Compound & Space group & System & Method & Result \\
\hline
RuCoNiAl$_3$ & P4mm & +2% (001) biaxial strain & PET-OMat-S (machine-learned potential) & cell volume per atom 12.8 Å³/atom \\
YMo$_2$B$_6$ & P6/mmm & - & DFT (PBEsol) & cell volume per atom 9.4 Å³/atom \\
KMg2BO3Cl2 & R32 & - & MS-B86bl & calculated band-gap energy 5.44 eV \\
Mg$_2$Hg$_2$TeSe$_3$ & Cm & - & r2SCAN meta-GGA & cell volume per atom 29.4 Å³/atom \\
NbCu$_5$ & Cmmm & - & HSE12s & density of electronic states g(E) within roughly 0.2 eV on either side of the Fermi level 0.281 states/eV per atom \\
MgCuZn & I4mm & - & PET-OMAD-S (machine-learned potential) & Voigt–Reuss–Hill shear modulus 35.44 GPa; Young's modulus E in the Hill approximation 91.75 GPa; C$_{11}$ 93.00 GPa; C$_{12}$ 74.64 GPa; C$_{13}$ 61.32 GPa; C$_{33}$ 91.05 GPa \\
CsCl-type PdLi & - & - & MS2 & calculated band-gap energy 0.00 eV \\
TaNi3Al2 & P4/mmm & on the lattice of TaIr3Al2 & r2SCAN meta-GGA & phonon contribution to the basal-plane electrical resistivity at room temperature 25.76 uOhm cm; ρ$_c$ (phonon-limited, 300 K) 31.66 uOhm cm; electron-phonon coupling parameter 0.956; electronic mean free path at room temperature 4.027 nm \\